DFT results

1. the aqueous equilibrium [NbOCl(OH)2(H2O)2] + Cl⁻ + H⁺ ⇌ [NbOCl2(OH)(H2O)2] + H2O: DLPNO-CCSD(T)/CBS//B3LYP-D4 plus ωB97M-V/SMD solvation with no outer waters and a literature proton hydration energy (remark: not checked against measurements, and ωB97M-V/SMD's mean absolute error on binding constants is 8.1 log units) log10 of the equilibrium constant at 25 °C 7.5